{"formula": "H/Si(100)-(2×1) (1 ML, one H per dimer atom)", "case": "surface Si atom (bonded to 3 Si, and to Mg of the adsorbate; 0.1 Å above the adsorbate-free surface's top heavy atom) beside the adsorbed product of the step Si-H* + MgCp2 → Si-Mg(C5H5)* + CpH, coverage 0.85 per nm²", "xc": "r2SCAN+rVV10", "remark": "the product may have lower forms", "shortest Si–Si bond length [angstrom]": 2.36, "longest Si-Si bond distance [angstrom]": 2.42, "surface–adsorbate Si–Mg bond length [angstrom]": 2.55}